Simulation summary

PBEsol gives tetragonal Ca-Mg-Ag compound Ca4MgAg (#123) an elastic stiffness c33 of 34.37 GPa, an elastic stiffness c44 of 18.05 GPa and a Hill-averaged Poisson ratio of 0.278. PBEsol predicts that trigonal magnesium gold phosphide (MgAuP) (#156) has an elastic stiffness c33 of 160.0 GPa, an elastic stiffness c44 of 7.14 GPa and a Hill-averaged Poisson ratio of 0.388. PBEsol gives InGaAlSb3 (P3m1) an elastic stiffness c33 of 92.65 GPa, an elastic stiffness c44 of 22.73 GPa, a Hill-averaged Poisson ratio of 0.279 and a HV (empirical estimate) of 3.795 GPa. r²SCAN predicts that tetragonal BeCdSi2P4 (#82) has an elastic stiffness c33 of 145.3 GPa, an elastic stiffness c44 of 71.50 GPa, a Hill-averaged Poisson ratio of 0.243, a longitudinal sound velocity vl (polycrystalline) of 7.073 km/s, a polycrystalline transverse sound velocity of 4.120 km/s and an elastic Debye temperature θD of 511.0 K. PBEsol gives rhombohedral hafnium indium nitride (Hf6InN) (#148) an elastic stiffness c33 of 238.4 GPa, an elastic stiffness c44 of 56.32 GPa, a Hill-averaged Poisson ratio of 0.311, a longitudinal sound velocity vl (polycrystalline) of 3.988 km/s, a polycrystalline transverse sound velocity of 2.087 km/s and an elastic Debye temperature θD of 259.8 K. HSE06 gives rhombohedral Mg-Zr compound Mg3Zr2 (#166) an elastic stiffness c33 of 124.1 GPa, an elastic stiffness c44 of 18.85 GPa and a Hill-averaged Poisson ratio of 0.302. PBEsol predicts that Ti8Si (I4/mmm) has an elastic stiffness c33 of 164.7 GPa, an elastic stiffness c44 of 68.26 GPa, a Hill-averaged Poisson ratio of 0.331, a longitudinal sound velocity vl (polycrystalline) of 6.337 km/s, a polycrystalline transverse sound velocity of 3.185 km/s and an elastic Debye temperature θD of 422.7 K. PBEsol predicts that tetragonal ordered Cd0.2Zn0.8O (#82) has an elastic stiffness c33 of 159.8 GPa, an elastic stiffness c44 of 54.08 GPa, a Hill-averaged Poisson ratio of 0.386, a longitudinal sound velocity vl (polycrystalline) of 5.475 km/s, a polycrystalline transverse sound velocity of 2.358 km/s and an elastic Debye temperature θD of 341.7 K. PBEsol predicts that tetragonal V-Mo-Ir compound VMo4Ir5 (#123) has an elastic stiffness c33 of 524.0 GPa, an elastic stiffness c44 of 224.4 GPa, a Hill-averaged Poisson ratio of 0.270, a longitudinal sound velocity vl (polycrystalline) of 5.945 km/s, a polycrystalline transverse sound velocity of 3.338 km/s and an elastic Debye temperature θD of 455.3 K. PBEsol predicts that hexagonal scandium indium bismuth nitride (Sc4InBiN2) (#187) has an elastic stiffness c33 of 198.5 GPa, an elastic stiffness c44 of 56.63 GPa, a Hill-averaged Poisson ratio of 0.249, a longitudinal sound velocity vl (polycrystalline) of 5.479 km/s, a polycrystalline transverse sound velocity of 3.168 km/s and an elastic Debye temperature θD of 407.2 K. PBEsol gives tetragonal Sc-Rh-Co compound Sc3RhCo2 (#123) an elastic stiffness c33 of 233.7 GPa, an elastic stiffness c44 of 57.22 GPa, a maximum local spin moment of 0.321 μ_B, a Hill-averaged Poisson ratio of 0.302, a longitudinal sound velocity vl (polycrystalline) of 5.791 km/s and a polycrystalline transverse sound velocity of 3.085 km/s. r²SCAN gives tetragonal Ti-W-Mn compound Ti5WMn4 (#123) an elastic stiffness c33 of 270.9 GPa, an elastic stiffness c44 of 41.36 GPa, a Hill-averaged Poisson ratio of 0.390, a longitudinal sound velocity vl (polycrystalline) of 5.712 km/s, a polycrystalline transverse sound velocity of 2.427 km/s and an elastic Debye temperature θD of 342.2 K. PBEsol gives tetragonal Ag-Cu compound Ag9Cu (#123) an elastic stiffness c33 of 148.9 GPa, an elastic stiffness c44 of 54.50 GPa, a Hill-averaged Poisson ratio of 0.358, a longitudinal sound velocity vl (polycrystalline) of 4.046 km/s, a polycrystalline transverse sound velocity of 1.903 km/s and an elastic Debye temperature θD of 252.4 K. PBEsol predicts that tetragonal Ir-In-Al compound Ir3InAl2 (#123) has an elastic stiffness c33 of 300.8 GPa, an elastic stiffness c44 of 100.8 GPa, a Hill-averaged Poisson ratio of 0.312, a longitudinal sound velocity vl (polycrystalline) of 4.978 km/s, a polycrystalline transverse sound velocity of 2.604 km/s and an elastic Debye temperature θD of 356.1 K. r²SCAN gives tetragonal magnesium beryllium tin arsenide (MgBeSn2As4) (#82) an elastic stiffness c33 of 96.59 GPa, an elastic stiffness c44 of 43.29 GPa, a Hill-averaged Poisson ratio of 0.267, a longitudinal sound velocity vl (polycrystalline) of 4.692 km/s, a polycrystalline transverse sound velocity of 2.646 km/s and an elastic Debye temperature θD of 300.4 K. PBEsol gives tetragonal strontium ruthenium silicide (SrRuSi3) (#107) an elastic stiffness c33 of 180.6 GPa, an elastic stiffness c44 of 52.52 GPa and a Hill-averaged Poisson ratio of 0.340.